DFT results

an O vacancy in amorphous InGaZnO4 of low density (5.24 g/cm³), 168-atom sample no. 2 by hybrid DFT (HSE06) (remark: a learned potential made the glass; not checked against measurements) → macroscopic migration barrier, highest saddle on the easiest long-range path minus deepest-site energy, q = +2 1.55 eV
interstitial hydrogen in amorphous gallium zinc oxide (Ga:Zn = 1:2), 156-atom sample no. 7 by HSE06 (relaxed in HSE06) (remark: a learned potential made the glass; the activation energy is too high, to judge by measurements) → macroscopic migration barrier, highest saddle on the easiest long-range path minus deepest-site energy, q = +1 1.43 eV
hydrogen interstitial defect in amorphous In-Ga-Zn oxide of metal composition In:Ga:Zn = 2:3:1, mean over samples by HISS (remark: a learned potential made the glass; the activation energy is too high, to judge by measurements) → macroscopic migration barrier, highest saddle on the easiest long-range path minus deepest-site energy, q = +1 1.52 eV
oxygen vacancy in amorphous In–Ga–Zn–O (In:Ga:Zn = 5:1:3), 168-atom sample no. 1 by DD-PBE0 (remark: a learned potential made the glass; not checked against measurements; a lower path may be missing) → macroscopic migration barrier, highest saddle on the easiest long-range path minus deepest-site energy, q = +2 1.23 eV
an O vacancy in amorphous In-Ga oxide (In:Ga = 1:5), 180-atom sample no. 2 by hybrid DFT (HSE06) (remark: a learned potential made the glass; not checked against measurements) → macroscopic migration barrier, highest saddle on the easiest long-range path minus deepest-site energy, q = +2 1.45 eV
hydrogen interstitial defect in amorphous In-Ga-Zn oxide of metal composition In:Ga:Zn = 5:1:6, mean over samples by DD-PBE0 (remark: a learned potential made the glass; the activation energy is too high, to judge by measurements) → macroscopic migration barrier, highest saddle on the easiest long-range path minus deepest-site energy, q = +1 1.17 eV
oxygen vacancy in amorphous In–Ga–Zn–O (In:Ga:Zn = 3:1:1), 168-atom sample no. 6 by DFT (r2SCAN) (remark: a learned potential made the glass; not checked against measurements; the highest saddle's energy is only estimated) → macroscopic migration barrier, highest saddle on the easiest long-range path minus deepest-site energy, q = +2 1.62 eV
interstitial hydrogen in amorphous indium gallium oxide (In:Ga = 1:2), 180-atom sample no. 2 by HSE06 (relaxed in HSE06) (remark: a learned potential made the glass; the activation energy is too high, to judge by measurements) → macroscopic migration barrier, highest saddle on the easiest long-range path minus deepest-site energy, q = +1 1.34 eV
interstitial hydrogen in amorphous indium tungsten oxide (In:W = 14:1), 156-atom sample no. 1 by DFT (r2SCAN) (remark: a learned potential made the glass; the activation energy is too high, to judge by measurements) → macroscopic migration barrier, highest saddle on the easiest long-range path minus deepest-site energy, q = +1 1.46 eV
H interstitial in amorphous Ga2O3, 180-atom sample no. 4 by hybrid DFT (HSE06) (remark: a learned potential made the glass; the activation energy is too high, to judge by measurements) → macroscopic migration barrier, highest saddle on the easiest long-range path minus deepest-site energy, q = +1 1.30 eV
an O vacancy in amorphous In-Ga-Zn oxide (In:Ga:Zn = 4:1:1), mean over samples by HSE06 (relaxed in HSE06) (remark: a learned potential made the glass; not checked against measurements) → macroscopic migration barrier, highest saddle on the easiest long-range path minus deepest-site energy, q = +2 1.38 eV
hydrogen interstitial defect in amorphous In-Ga-Zn oxide of metal composition In:Ga:Zn = 1:1:4, 156-atom sample no. 5 by HISS (remark: a learned potential made the glass; the activation energy is too high, to judge by measurements) → macroscopic migration barrier, highest saddle on the easiest long-range path minus deepest-site energy, q = +1 1.63 eV
oxygen vacancy in amorphous In–Ga–Zn–O (In:Ga:Zn = 4:2:3), 168-atom sample no. 5 by HSE06 (relaxed in HSE06) (remark: a learned potential made the glass; not checked against measurements) → macroscopic migration barrier, highest saddle on the easiest long-range path minus deepest-site energy, q = +2 1.59 eV
an O vacancy in amorphous In-Ga-Zn oxide (In:Ga:Zn = 1:2:1), mean over samples by HSE06 (relaxed in HSE06) (remark: a learned potential made the glass; not checked against measurements) → macroscopic migration barrier, highest saddle on the easiest long-range path minus deepest-site energy, q = +2 1.57 eV
O-site vacancy in 1:2 In:Zn amorphous oxide (cation atomic ratio), 156-atom sample no. 5 by DFT (r2SCAN) (remark: a learned potential made the glass; not checked against measurements) → macroscopic migration barrier, highest saddle on the easiest long-range path minus deepest-site energy, q = +2 1.03 eV
oxygen vacancy in amorphous In–Ga–Zn–O (In:Ga:Zn = 1:1:2), 162-atom sample no. 5 by DD-PBE0 (remark: a learned potential made the glass; not checked against measurements) → macroscopic migration barrier, highest saddle on the easiest long-range path minus deepest-site energy, q = +2 1.31 eV
hydrogen interstitial defect in amorphous In-Ga-Zn oxide of metal composition In:Ga:Zn = 3:2:1, 174-atom sample no. 6 by DFT (r2SCAN) (remark: a learned potential made the glass; the activation energy is too high, to judge by measurements) → macroscopic migration barrier, highest saddle on the easiest long-range path minus deepest-site energy, q = +1 1.20 eV
hydrogen interstitial defect in amorphous In-Ga-Zn oxide of metal composition In:Ga:Zn = 10:1:1, mean over samples by DD-PBE0 (remark: a learned potential made the glass; the activation energy is too high, to judge by measurements) → macroscopic migration barrier, highest saddle on the easiest long-range path minus deepest-site energy, q = +1 1.55 eV
interstitial hydrogen in amorphous gallium zinc oxide (Ga:Zn = 1:5), 150-atom sample no. 7 by HISS (remark: a learned potential made the glass; the activation energy is too high, to judge by measurements) → macroscopic migration barrier, highest saddle on the easiest long-range path minus deepest-site energy, q = +1 1.63 eV
interstitial H in amorphous In-Zn oxide (In:Zn = 2:1), 168-atom sample no. 5 by hybrid DFT (HSE06) (remark: a learned potential made the glass; the activation energy is too high, to judge by measurements) → macroscopic migration barrier, highest saddle on the easiest long-range path minus deepest-site energy, q = +1 1.39 eV
hydrogen interstitial defect in amorphous In-Ga-Zn oxide of metal composition In:Ga:Zn = 2:1:1, 171-atom sample no. 2 by DFT (r2SCAN) (remark: a learned potential made the glass; the activation energy is too high, to judge by measurements) → macroscopic migration barrier, highest saddle on the easiest long-range path minus deepest-site energy, q = +1 1.20 eV
H interstitial in amorphous In2O3, mean over samples by DFT (r2SCAN) (remark: a learned potential made the glass; the activation energy is too high, to judge by measurements) → macroscopic migration barrier, highest saddle on the easiest long-range path minus deepest-site energy, q = +1 1.37 eV
oxygen vacancy in amorphous In–Ga–Zn–O (In:Ga:Zn = 1:3:2), 168-atom sample no. 1 by HSE06 (relaxed in HSE06) (remark: a learned potential made the glass; not checked against measurements; corrected for the glass's own relaxation) → macroscopic migration barrier, highest saddle on the easiest long-range path minus deepest-site energy, q = +2 1.75 eV
interstitial hydrogen in amorphous indium gallium oxide (In:Ga = 3:1), 180-atom sample no. 3 by DFT (r2SCAN) (remark: a learned potential made the glass; the activation energy is too high, to judge by measurements) → macroscopic migration barrier, highest saddle on the easiest long-range path minus deepest-site energy, q = +1 1.22 eV